Computed values

Task: estimate the r2SCAN with HSE06 band edges result for Sr substituting for Ba in PbCl2-type barium fluoride (remark: further charges may be stable).
Answer: E$_{ZPL}$ (electron capture, initial charge +1) 7.35 eV, structural relaxation energy after a defect of charge +1 captures an electron 2.71 eV, avg. phonon energy (e⁻ capture at q = +1) 46 meV, S (Huang–Rhys, lower bound) for e⁻ capture at q = +1 58.7, classical NMP barrier (e⁻ capture, initial charge state +1) 1.99 eV and emission maximum assuming radiative electron capture by a center of charge +1 4.64 eV

Task: estimate the r2SCAN with HSE06 band edges result for Zn substituting for Zr in monoclinic zirconia (in the growth environment that most promotes this defect) (remark: further charges may be stable).
Answer: ΔE$_f$(q = 0) with the Fermi energy at the VBM 3.70 eV and ΔE$_f$(q = -2) with the Fermi energy at the VBM 6.24 eV